First-principles data

| formula | symmetry | system | method | remark | result |
|---|---|---|---|---|---|
| antipolar orthorhombic (Pbca) Hf0.5Zr0.5O2 doped with 6.25 cat.% Gd, charge-compensated by oxygen vacancies on 1.56% of the O sites | - | epitaxially strained to the (001) plane of the polar phase at 0% biaxial strain, in its own lowest-energy orientation, single Hf15Zr15Gd2O63 SQS | r2SCAN+rVV10 | - | ECN(Gd) 6.4; mean bond length at Gd sites 2.294 Å; ECN(Hf) 6.8; mean bond length at Hf sites 2.136 Å; ECN(Zr) 6.7; mean bond length at Zr sites 2.149 Å |
| Be/Si co-substituted wurtzite AlN with cation-site fractions of 16.7% Be and 16.7% Si | - | zero pressure, one Al32Be8Si8N48 SQS, single-domain state | DFT-HSE06 | not checked against measurements | C11 399 GPa; C12 127 GPa; C13 106 GPa; C33 386 GPa; C44 126 GPa |
| single Cd atom on Se-deficient freestanding monolayer 1H-WSe2, one Se atom removed from the top surface | - | - | HSE06+rVV10 on r2SCAN+rVV10 geometries | the same calculation in r2SCAN+rVV10 missed its lab check | adsorption energy at the most stable site, relative to the isolated atom (positive = bound) 0.67 eV; ΔETS for atom permeation, referenced to the gas-phase atom 4.73 eV; energy of the lowest-energy site referenced to the adatom on the pristine sheet -0.42 eV; energy at the through-sheet saddle point with respect to an adatom on the defect-free sheet 4.97 eV |
| m-HfO2 | - | substitutional carbon on the oxygen site, charge +1, spin 1/2, on the O site with 3 Hf at a mean 2.08 Å, about C1 symmetry, nucleus: O with 3 Hf at 2.04 to 2.10 Å, 2.76 Å from the atom with the most spin | DD-PBE0 on HSE06 geometries | the sign means little, as η is near 1 | electric quadrupole interaction constant eQV_zz/h of O-17 -0.84 MHz |
| gas-phase ligand exchange MoH2Cp2 + AlCl3 → MoH2CpCl + AlCpCl2 | - | - | PBE0-D3(BJ)//ωB97X-D3(BJ) | not checked against measurements | enthalpy change at 298 K from the separated reactants to the singlet activated complex of step 1 of 2 33.7 kJ/mol |
| H_i in a-In-Ga-Zn-O (In:Ga:Zn = 3:2:1) | - | hydroxyl O bridging two Zn at 2.01 and 2.12 Å and one Ga at 2.03 Å, 1.65 Å between H and the next-closest O, defect in the +1 state | DFT-r2SCAN | a learned potential made the glass; this method's wavenumbers just missed their lab check | O-H stretching vibration wavenumber without anharmonic correction 3120 cm-1; R_O-H 0.992 Å; net atomic charge of H from Bader analysis 0.59 e |
| gas-phase dissociative electron attachment e⁻ + GeMe(CF3) → GeMe⁻ + CF3 | - | - | B2GP-PLYP-D3(BJ)//ωB97X-D3(BJ) | not checked against measurements | 0 K thermochemical threshold energy 2.01 eV |
| a-SiOCN (11 at.% H, Si40O40N18C10H14 supercell) | - | reaction Si-N + HCl → Si-Cl + H-N of one molecule with one Si-N bond, for a representative 1.74 Å Si–N bond, attacked Si coordinated by 3 O and 1 N, leaving N by 1 H and 2 Si at 107° and 139° to the bond | transition-state theory on r2SCAN+rVV10 | not checked against measurements; the glass is a bond-switching model; the attacked bond doesn't fully break; no tunnelling or back reaction | decadic logarithm of the kinetic prefactor in s⁻¹ with the zero-point vibrational term at 25 °C 12.6; log₁₀ k (k in s⁻¹, from the reactant complex, 400 °C) -2.4; log10 of the reaction rate per bond in s⁻¹ at 400 °C, in equilibrium with the gas at 1 bar -5.7; decadic logarithm of the kinetic prefactor in s⁻¹ with the zero-point vibrational term at 400 °C 12.1; log₁₀ k (k in s⁻¹, from the reactant complex, 900 °C) 3.6; log10 of the reaction rate per bond in s⁻¹ at 900 °C, in equilibrium with the gas at 1 bar -1.0 |
| one Ru atom on free-standing monolayer 1H-NbS2 with one S vacancy in the upper face | - | at its deepest site | rev-vdW-DF2 | - | height relative to the layer mid-plane (negative below) 1.02 Å; atoms-in-molecules (AIM) charge on Ru -0.10 e; local magnetic moment on the Ru atom from Hirshfeld partitioning 0.00 Bohr magnetons; net magnetic moment (spin) 0 Bohr magnetons; shortest Ru–S interatomic distance 2.35 Å; shortest Ru–Nb interatomic distance 2.50 Å |
| the aqueous cleavage of the Si-O bond of Si(OH)3-OGe(OH)3 (a cluster model of SiGe's oxide) by HF with H3O⁺ | - | 3 further explicit waters, etchant at 1 mol/L, its parts already together, associative path | ωB97M-V/C-PCM//B3LYP-D4 | this method missed its lab check; in ωB97M-V/SMD it lies below a neighboring minimum, so is no barrier from that side | G(TS2) − G(separated reactants) for H transfer at 25 °C 27.8 kJ/mol |
| low-density amorphous structure of InGaZnO4 at 5.53 grams per cubic centimetre | - | O atom (bonded to 2 In and 2 Zn; 2.81 Å from the defect) at an O vacancy (charge 0; the missing O was bonded to 2 In, 1 Ga and 1 Zn; nearest metals Ga at 1.4 Å, Zn at 1.6 Å, In at 2.5 Å, In at 2.9 Å and Ga at 3.1 Å) | DFT-r2SCAN | such values missed their lab check; a learned potential made the glass | ¹⁷O C_Q -2.27 MHz; quadrupolar asymmetry parameter ηQ 0.38 |
| MoP | #187 | free-standing (10-10) slab, 3.08 nm thick,, 22 atomic layers thick, inequivalent surfaces, P termination on top, current in the [1-210] direction at 300 K | DFT-r2SCAN | not checked against measurements | ballistic conductance per unit width 20.8 G₀/nm; area-normalized ballistic conductance 0.524 ×10¹⁵ S/m²; ballistic G/A as a fraction of the bulk value 0.874; σ/σ_bulk in the constant relaxation time approximation with τ = τ_bulk 0.724 |
| clean Si(001)-2×1 at an in-plane strain of −3.0% | - | reaction Sn (adatom) + Si (top layer) → Sn (top layer) + Si (adatom) (an adatom's exchange into the top layer), surface supercell of 2.22 nm² | r2SCAN+rVV10 | not checked against measurements | reaction energy ΔE 0.59 eV; reaction energy for forming the product at the most favorable site found 0.26 eV |
| MgO:Be (rock salt, 8 Be_Mg in 16 f.u.) | - | lowest in energy of the arrangements tried, cell shape and volume relaxed, space group P1 | DD-PBE0 on r2SCAN+rVV10 geometries | not checked against measurements; the rock-salt cell is probably only metastable; the rock-salt cell is far from its ideal form | calculated band gap 7.73 eV |
| W | #229 | free-standing (100) slab, 3.01 nm thick,, 19-monolayer film, J ∥ [011], 300 K | RPBE on rescaled r2SCAN geometries | not checked against measurements | ballistic conductance per unit width 26.0 G₀/nm; area-normalized ballistic conductance 0.663 ×10¹⁵ S/m²; ballistic G/A as a fraction of the bulk value 0.809; σ/σ_bulk in the constant relaxation time approximation with τ = τ_bulk 0.429 |
| amorphous WO3 slab with a surface OH density of 4.1 per nm², modeling the native oxide on tungsten | - | reaction O-[C5H13O2Si]* + Hf(NMe2)4 → O-Hf(NMe2)3* + [C5H13O2Si]NMe2 (Hf(NMe2)4 = tetrakis(dimethylamido)hafnium) at a full inhibitor layer of trimethoxy(propyl)silane (bound by Si(nPr)(OMe)3 + H* → SiC5H13O2* + CH4O; 2.0 per nm²), supercell area of 1.46 nm² | rev-vdW-DF2//r2SCAN+rVV10 | not checked against measurements; from a constrained structure, not a true saddle; one patch of a glass that a learned potential made | transition-state energy referenced to the reactants at infinite separation 1.85 eV |